Computed values

| Compound | System | Method | Remark | Result |
|---|---|---|---|---|
| NiAs-type NiBi | - | PBEsol + Boltzmann transport | the same calculation in r2SCAN missed its lab check | phonon-limited electrical resistivity along a at 673 K 19.6 uOhm cm; c-axis phonon-limited resistivity at 673 K 28.2 uOhm cm; ρ_ph,avg at 673 K (average over directions) 21.9 uOhm cm |
| Hf0.5Zr0.5O2 (polar orthorhombic, Pca2_1) co-doped with Gd on 6.25% and Ti on 3.12% of cation sites, with charge-compensating vacancies on 1.56% of the O sublattice | fully relaxed, single Zr15Hf14Gd2TiO63 SQS | DFT-LDA | not checked against measurements | unit-cell dimension a 5.196 Å; b-axis lattice parameter 5.024 Å; unit-cell parameter c 5.044 Å |